Simulation summary

| formula | symmetry | case | theory | defect formation energy at mid-gap [eV] |
|---|---|---|---|---|
| rubidium tungstate (Rb2WO4) | C2/m | point defect Sr_Rb, Wyckoff position 4i (0.34, 0, 0.26), at the chemical potential limit that most favours the defect | r2SCAN with HSE06 band edges | -0.78 |
| Cu2ZnGeTe4 | I-4 | point defect Mg_Cu, 2c site at fractional coordinates (0, 0.5, 0.25), growth optimized for forming this defect | r2SCAN+rVV10 with HSE06 band edges | 0.59 |